compound  space group  case  functional  result
Ca3LaTe4  Pm-3m, cubic  -  r²SCAN, from the optical spectrum  ħω_p (Drude) 2.88 eV
SrPt6As2  Pa-3, cubic  wavelength: 532, thickness: 10  PBEsol  CIELAB b* 2; CIELAB chroma C*ab 2; solar absorption efficiency of a flat surface 42 %; T_vis (daylight, 10 nm thick film) 24 %; hyperbolic window width ΔE 0.00 eV; variation of reflectance R with polarisation at 532 nm 0 points
aluminum nitride  F-43m, cubic  -  PBEsol, with HSE06's band energies  relative contribution of acoustic modes to the resistivity of holes, to the nearest 5% 80 %; hole momentum relaxation time 20 fs; mobility of holes along the most favourable axis, computed using full matrix elements 26 cm2/V·s; magnitude of the Seebeck coefficient at a hole concentration of 10¹⁸ cm⁻³ in that model 700 uV/K; hole DOS effective mass from the HSE06 band structure 7.01 m₀; μW for holes 480 cm2/V·s
zircon-type LuCrO4  -  -  r²SCAN+U  magnetic moment per atom 0.17 μ_B/atom
NaAl2Ge2  P63/mmc, hexagonal  -  r2SCAN  volume 21.6 Å³/atom
Zn3BeS4  I-42m, tetragonal  -  BSE on r²SCAN  linear dichroism at the S 1s absorption edge 0.01 Mb; BSE core-exciton binding energy of the first S K-edge peak -0.4 eV
Sr5Ta4O15  P-3c1, trigonal  -  HSE06  volume 13.3 Å³/atom
MgZr3  Cmcm, orthorhombic  -  r2SCAN  mass per unit volume 5.38 g/cm^3; energy relative to the most stable decomposition products 114 meV atom⁻¹; cohesive energy (E_coh) 4.59 eV atom⁻¹; density of states at the Fermi energy 1.15 per eV per atom